compound  space group  case  method  remark  result
AlHf₄N₃  #194  fluorine in an interstitial position  revTPSS  -  single-atom fluorine binding energy in the host 2.88 eV; effective volume of one added fluorine atom 4.2 Å³; change in total cell magnetisation on addition of one fluorine atom 0.00 μ_B
La₂NiO₄  #64  fluorine in an interstitial position  r2SCAN+U  -  single-atom fluorine binding energy in the host 3.08 eV; effective volume of one added fluorine atom -0.5 Å³; change in total cell magnetisation on addition of one fluorine atom 1 μ_B
Ba₄Nb₂O₉  #176  fluorine in an interstitial position  r²SCAN  with the framework broken  single-atom fluorine binding energy in the host 1.87 eV
Ti₄Ga₂AlGe₅  #119  fluorine in an interstitial position  PBEsol  -  single-atom fluorine binding energy in the host 1.51 eV; effective volume of one added fluorine atom 13.8 Å³; change in total cell magnetisation on addition of one fluorine atom 0.00 μ_B
Ti5TaC3  C2/m  interstitial F  r²SCAN  -  single-atom fluorine binding energy in the host 3.58 eV; effective volume of one added fluorine atom 3.1 Å³; change in total cell magnetisation on addition of one fluorine atom 0.00 μ_B
Sc₁₁Ge₁₀  #139  fluorine in an interstitial position  PBEsol  -  single-atom fluorine binding energy in the host 3.22 eV; effective volume of one added fluorine atom 9.8 Å³; change in total cell magnetisation on addition of one fluorine atom 0.00 μ_B
Mg₂Pt₆B  #123  fluorine in an interstitial position  r²SCAN  -  single-atom fluorine binding energy in the host 2.42 eV; effective volume of one added fluorine atom 9.6 Å³; change in total cell magnetisation on addition of one fluorine atom 0.00 μ_B
Co13Pt3  P-6m2  interstitial F  r²SCAN  -  single-atom fluorine binding energy in the host 0.68 eV; effective volume of one added fluorine atom 15.1 Å³; change in total cell magnetisation on addition of one fluorine atom 1.02 μ_B
HfGe  #62  fluorine in an interstitial position  r²SCAN  -  single-atom fluorine binding energy in the host 1.36 eV; effective volume of one added fluorine atom 10.6 Å³; change in total cell magnetisation on addition of one fluorine atom 0.00 μ_B
Fe₁₅Ir  #221  fluorine in an interstitial position  r²SCAN  with a doubt in its output  single-atom fluorine binding energy in the host 0.31 eV
Ti₂Ge₃Si  #51  fluorine in an interstitial position  r²SCAN  -  single-atom fluorine binding energy in the host 0.77 eV; effective volume of one added fluorine atom 16.4 Å³; change in total cell magnetisation on addition of one fluorine atom 0.00 μ_B
β-MnNi  -  fluorine in an interstitial position  r²SCAN  with a doubt in its output  single-atom fluorine binding energy in the host 0.26 eV
Ti3P-type Ta₃Ge  -  fluorine in an interstitial position  r²SCAN  -  single-atom fluorine binding energy in the host 1.30 eV; effective volume of one added fluorine atom 10.1 Å³; change in total cell magnetisation on addition of one fluorine atom 0.00 μ_B
Mo₃Zn₂N  #213  fluorine in an interstitial position  revTPSS  in a cell of 24 atoms  single-atom fluorine binding energy in the host -0.16 eV; effective volume of one added fluorine atom 11.1 Å³